Calculated properties

## Pd2AgSb, (110) surface slab, about 9 Å thick (on the ordered crystal's own axes), with Au for the outermost Ag
HSE06 results
work function: 4.87 eV

## HgP2(11-20) surface (P63/mmc, no. 194), 4.9 Å film
HSE06 results
theoretical band gap: 1.33 eV

## Ti2InN (P63/mmc, no. 194), Nb_Ti, 1 in 16
SCAN+rVV10 results
density of states within about 0.4 eV of the Fermi level: 0.499 states/eV per atom

## SnGe9 (I-4m2, no. 119), Al_Sn, 1 in 5
r2SCAN results
lattice constant a: 4.058 Å
lattice constant c: 28.90 Å
mean distance from the doped site to its 4 nearest neighbours: 2.463 Å
change in volume per atom: -0.889 %

## Mg4W3TeO16 (C2)
PBEsol results
formation energy: -2.32 eV per atom

## Al6SO2Se6 (Imm2, no. 44)
MACE-MPA-0 (machine-learned potential) results
bulk modulus: 31 GPa

## rhombohedral Cr2Se3 (R-3), Co substituting for Cr (site 2 of 3), 25% Co
r2SCAN results
lattice constant a: 6.278 Å
lattice constant c: 16.89 Å
mean distance from the doped site to its 6 nearest neighbours: 2.472 Å
change in volume per atom: -6.054 %

## Sr2Pd3ZnAlGa3 (Cm, no. 8)
r2SCAN+SOC results
remark: doubtful: it includes the strain energy of another functional's geometry
formation energy: -0.65 eV per atom